(0001)-oriented crystalline SiO<sub>2</sub> (α-quartz) with 9.7 geminal surface hydroxyls per nm², C atom (in CH2O; bonded to 2 H and O, and to O of the surface) of reacted HCHO (turned into CH3O2 (with OH from the slab, on Si)), coverage 0.70 × 10¹⁴ cm⁻² by r2SCAN ΔSCF on r2SCAN+rVV10 geometries (remark: its lab check passed, but had no case like this; other products may be lower) => C 1s BE (vs. E<sub>vac</sub> of the adsorbate-free surface, one-point calibration to experiment) 293.85 eV
hydroxylated (-111) face of monoclinic-phase HfO<sub>2</sub> bearing 2.3 terminal and 2.3 bridging OH groups per square nanometer, C atom (bonded to 3 H and C; one of 4 alike) of intact adsorbed Si(OEt)4, coverage 0.76 × 10¹⁴ cm⁻² by r2SCAN ΔSCF on r2SCAN+rVV10 geometries (remark: its lab check passed, but had no case like this) => C 1s BE (vs. E<sub>vac</sub> of the adsorbate-free surface, one-point calibration to experiment) 289.73 eV